| Crystal | Symmetry | System | Method | Remark | Result | experimental value |
|---|---|---|---|---|---|---|
| V5B2Si | I4/mcm | +2.4% uniaxial strain along [100] | r2SCAN+rVV10 | - | theoretical E$_{gap}$ 0.00 eV | - |
| trigonal C$_2$Cs$_2$Pd | P$\bar{3}$m1 | - | r2SCAN meta-GGA | - | theoretical E$_{gap}$ 1.78 eV | - |
| cubic CFe$_3$Zr$_3$ | Fd$\bar{3}$m | - | DFT (PBE) | - | total magnetic moment per atom 0.65 μB/atom | - |
| Mg7HgSe6Te2 | Amm2 | - | r2SCAN meta-GGA | - | theoretical E$_{gap}$ 1.95 eV | - |
| monoclinic Ni$_2$PdPt | C2/m | - | DFT (PBEsol) | - | distance from palladium to the closest atom in its first coordination shell 2.594 Å; maximum first-shell Pd–neighbour separation r$_{max}$ 2.666 Å | - |
| trigonal HgMn$_2$SeTe$_2$ | P3m1 | fixed Zn$_2$HgSeTe$_2$ cell | PW91 | - | total magnetic moment per atom 1.62 μB/atom | - |
| tetragonal GeHfO$_8$Zr$_2$ | P$\bar{4}$2m | 7.5 GPa | DFT (PBEsol) | - | atomic volume 10.3 Å³/atom | - |
| MgGeP2 | I-42d | on the lattice of MgSiP2 | HSE06@PBE | - | theoretical minimum direct band gap 1.850 eV | unstrained MgGeP2 (sphalerite, F-43m): band gap 2.0 eV |
| orthorhombic B$_4$Cr$_3$Ga | Pmmm | (001) in-plane biaxial strain of +2.4% | DFT (PBEsol) | doubtful | distance from gallium to the closest atom in its first coordination shell 2.216 Å; maximum first-shell Ga–neighbour separation r$_{max}$ 2.216 Å | - |
| InGa2P2As | P3m1 | at 4 GPa | r2SCAN meta-GGA | - | lattice parameter a 3.933 Å; lattice parameter c 9.748 Å; density 4.973 g/cm^3; average nearest-neighbour interatomic distance 2.388 Å; distance from gallium to the closest atom in its first coordination shell 2.332 Å; maximum first-shell Ga–neighbour separation r$_{max}$ 2.398 Å | - |
| MoNbN2 | P-6m2 | - | DFT-LDA | - | mean density of states in a window of roughly ±0.2 eV centred on E$_F$ 0.462 states/eV per atom; Fermi-surface average of v$_F$ 3.799 10⁵ m/s | - |
| tetragonal FeNNi | P4/mmm | (001) in-plane biaxial strain of +0.5% | DFT (PBEsol) | - | mean density of states in a window of roughly ±0.2 eV centred on E$_F$ 0.735 states/eV per atom; Fermi-surface average of v$_F$ 2.730 10⁵ m/s; spin polarization near E$_F$ -11.79 %; highest spin moment of any atom 2.125 μB; energy relative to the unstrained structure 0.729 meV/atom; mean in-plane stress σ$_∥$ (positive = tensile) 2.468 GPa | - |
| double perovskite O$_6$Sr$_2$WZn | P2$_1$/c | +1.5% [010] uniaxial strain | optB88-vdW | - | effective mass of electrons 1.93 m₀ | - |
| BaSrZr2O6 | Fm-3m | - | HSE06@PBE | - | theoretical E$_{gap}$ 5.13 eV | - |
| rhombohedral AgAlO$_8$Pt$_3$ | R3m | (0001) in-plane biaxial strain of -1% | DFT (PBE) | - | effective mass of electrons 1.01 m₀ | - |
| tetragonal NbO$_6$Sr$_2$Zr | P4/mmm | - | SevenNet-l3i5 (machine-learned potential) | - | incompressibility 155 GPa | - |